Calculated properties

compound	space group	system	method	remark	formation energy [eV]
BaPdSn<sub>3</sub>	I4mm	neutral vacancy on the Sn sublattice (V<sub>Sn</sub>) (8-fold site), 25-atom simulation cell, with respect to the elemental phases	PET-MAD-S 1.6 (machine-learned potential)	-	1.27
BaNi<sub>4</sub>Au<sub>8</sub>	I4/mmm	neutral Ni interstitial (Ni<sub>i</sub>), 26-atom simulation cell, with respect to the elemental phases	MACE-MPA-0 (machine-learned potential)	-	2.02
Sc<sub>3</sub>SiSe<sub>2</sub>	C2/c	neutral H interstitial (H<sub>i</sub>), 36-atom simulation cell, with respect to the elemental phases	HSE06	doubtful: it includes the strain energy of another functional's geometry	0.50
spinel MgIn<sub>2</sub>Se<sub>4</sub>	-	neutral vacancy on the Se sublattice (V<sub>Se</sub>), 28-atom simulation cell, with respect to the elemental phases	rev-vdW-DF2	doubtful: it includes the strain energy of another functional's geometry	2.09
Ti2S3	P-31c	neutral S vacancy, 40-atom cell, Ti-rich	PET-OMat-S (machine-learned potential)	-	0.74
ordered Sn<sub>0.1</sub>Ge<sub>0.3</sub>Si<sub>0.6</sub>	Imm2	neutral vacancy on the Si sublattice (V<sub>Si</sub>) (site 6 of 6), 30-atom simulation cell, with respect to the elemental phases	PBEsol	doubtful: a label or description may not fit the structure that was computed	1.02
Ti<sub>6</sub>FeIn<sub>2</sub>	P-62m	neutral Ti interstitial (Ti<sub>i</sub>), 27-atom simulation cell, with respect to the elemental phases	HSE06	doubtful: it includes the strain energy of another functional's geometry	2.71
Y<sub>2</sub>Ru<sub>3</sub>CoSi<sub>4</sub>	P-4m2	neutral antisite Co on the Ru sublattice (Co<sub>Ru</sub>) (site 3 of 3), 30-atom simulation cell, with respect to the elemental phases	BEEF-vdW	doubtful: it includes the strain energy of another functional's geometry	0.05
Ti<sub>3</sub>Rh<sub>2</sub>NiGaAl<sub>2</sub>	Amm2	neutral antisite Ni on the Ti sublattice (Ni<sub>Ti</sub>) (site 2 of 2), 27-atom simulation cell, with respect to the elemental phases	r2SCAN+rVV10	-	1.81
MnFe<sub>2</sub>PtNi<sub>2</sub>	P4mm	neutral antisite Fe on the Mn sublattice (Fe<sub>Mn</sub>), 54-atom simulation cell, with respect to the elemental phases	r2SCAN	not the ground state	0.48
Hf<sub>2</sub>GaBi<sub>3</sub>	P-4m2	neutral vacancy on the Bi sublattice (V<sub>Bi</sub>) (5-fold site), 24-atom simulation cell, with respect to the elemental phases	MACE-MPA-0 (machine-learned potential)	-	2.13
Si<sub>6</sub>CGe<sub>5</sub>	C222	neutral vacancy on the Si sublattice (V<sub>Si</sub>) (next to 4 Ge), 24-atom simulation cell, with respect to the elemental phases	MACE-MPA-0 (machine-learned potential)	-	1.47